First-principles data

Nb2PtAu (Cmmm, #65) / MACE-MPA-0 (machine-learned potential) / bulk modulus B0: 221 GPa
CuAl2Ga3O8 (R3m, #160) / DFT (PBEsol) / bulk modulus B0: 187 GPa
NbCuAg (P63/mmc) / DFT (PBEsol) / bulk modulus B0: 171 GPa
Mg2YFe2 (I4/mmm, #139) / DFT (PBEsol) / bulk modulus B0: 67 GPa